DFT results

- W substituting for Ti at the coincidence interface of C54 TiSi2(001) with Si-terminated 3C-SiC(111), most stable site, one solute atom per 0.59 nm², matched at 3:7 surface cells, rotated by 10.7°, SiC strained by 1.6% and 1%, with a the shortest axis and c the longest: r2SCAN (remark: an idealized interface, with no sites tried inside the SiC) shortest W-Si distance from the solute 2.49 Å, shortest W-Ti distance from the solute 2.91 Å, Bader charge of the W solute 0.02 e, Voronoi volume of the W solute 14.0 Å³